Within r2SCAN meta-GGA, cubic TiFeCoAl in F-43m is found to have a maximum thickness-shear-mode (TSM) coupling coefficient k² of 0.2 %, a max. e31,f (clamped film) of 0.40 C m⁻² and a largest energy harvesting figure of merit e_31,f²/ε of 0.34 GPa.

Within r2SCAN+rVV10 and r2SCAN, brushite (CaHPO4·2H2O) is found to have a maximum thickness-shear-mode (TSM) coupling coefficient k² of 3.6 %, a max. e31,f (clamped film) of 0.25 C m⁻² and a largest energy harvesting figure of merit e_31,f²/ε of 1.1 GPa.

Within r2SCAN+U and HSE06, monoclinic ZrVSi2O7 in C2 is found to have a maximum thickness-shear-mode (TSM) coupling coefficient k² of 1.0 %, a max. e31,f (clamped film) of 0.44 C m⁻² and a largest energy harvesting figure of merit e_31,f²/ε of 2.5 GPa.

Within r2SCAN+U and HSE06, hexagonal AgCuCr2O4 in P-6m2 is found to have a maximum thickness-shear-mode (TSM) coupling coefficient k² of 0.0 %, a max. e31,f (clamped film) of 0.00 C m⁻² and a largest energy harvesting figure of merit e_31,f²/ε of 0 GPa.

Ag2Ga2SeS3 in C2 was studied in r2SCAN meta-GGA, where its maximum thickness-shear-mode (TSM) coupling coefficient k² equals 5.0 %, its max. e31,f (clamped film) equals 0.39 C m⁻² and its largest energy harvesting figure of merit e_31,f²/ε equals 1.8 GPa.

Within r2SCAN meta-GGA, tetragonal SrZn2WN4 in I-42m is found to have a maximum thickness-shear-mode (TSM) coupling coefficient k² of 1.2 %, a max. e31,f (clamped film) of 0.42 C m⁻² and a largest energy harvesting figure of merit e_31,f²/ε of 1.3 GPa.

BeSO4 in I-4 was studied in r2SCAN meta-GGA, where its maximum thickness-shear-mode (TSM) coupling coefficient k² equals 1.0 %, its max. e31,f (clamped film) equals 0.23 C m⁻² and its largest energy harvesting figure of merit e_31,f²/ε equals 1.3 GPa.

orthorhombic YNbRh2Bi2 in Pmn21 was studied in r2SCAN meta-GGA, where its maximum thickness-shear-mode (TSM) coupling coefficient k² equals 2.0 %, its max. e31,f (clamped film) equals 0.58 C m⁻² and its largest energy harvesting figure of merit e_31,f²/ε equals 1.4 GPa.

Within r2SCAN meta-GGA, orthorhombic BeSiAsP in I212121 is found to have a maximum thickness-shear-mode (TSM) coupling coefficient k² of 0.4 %, a max. e31,f (clamped film) of 0.18 C m⁻² and a largest energy harvesting figure of merit e_31,f²/ε of 0.4 GPa.

Li8N2Te in I41md was studied in r2SCAN meta-GGA, where its maximum thickness-shear-mode (TSM) coupling coefficient k² equals 3.5 %, its max. e31,f (clamped film) equals 0.39 C m⁻² and its largest energy harvesting figure of merit e_31,f²/ε equals 1.1 GPa.

Within r2SCAN and HSE06, La3MnGaS7 in P63 is found to have a maximum thickness-shear-mode (TSM) coupling coefficient k² of 17.7 %, a max. e31,f (clamped film) of 1.41 C m⁻² and a largest energy harvesting figure of merit e_31,f²/ε of 7.9 GPa.

tetragonal CdZnGe2As4 in I-4 was studied in r2SCAN meta-GGA, where its maximum thickness-shear-mode (TSM) coupling coefficient k² equals 0.2 %, its max. e31,f (clamped film) equals 0.21 C m⁻² and its largest energy harvesting figure of merit e_31,f²/ε equals 0.3 GPa.

orthorhombic Sr2GaAlS5 in Cmc21 was studied in r2SCAN meta-GGA, where its maximum thickness-shear-mode (TSM) coupling coefficient k² equals 1.9 %, its max. e31,f (clamped film) equals 0.29 C m⁻² and its largest energy harvesting figure of merit e_31,f²/ε equals 0.62 GPa.

BaAl2O(BO3)2 in R32 was studied in r2SCAN meta-GGA, where its maximum thickness-shear-mode (TSM) coupling coefficient k² equals 2.8 %, its max. e31,f (clamped film) equals 0.42 C m⁻² and its largest energy harvesting figure of merit e_31,f²/ε equals 3.2 GPa.

hexagonal SrInAsO in P63mc was studied in r2SCAN meta-GGA, where its maximum thickness-shear-mode (TSM) coupling coefficient k² equals 5.7 %, its max. e31,f (clamped film) equals 0.51 C m⁻² and its largest energy harvesting figure of merit e_31,f²/ε equals 2.5 GPa.

3R-WS2 was studied in r2SCAN+rVV10 and r2SCAN, where its maximum thickness-shear-mode (TSM) coupling coefficient k² equals 1.0 %, its max. e31,f (clamped film) equals 0.42 C m⁻² and its largest energy harvesting figure of merit e_31,f²/ε equals 1.5 GPa.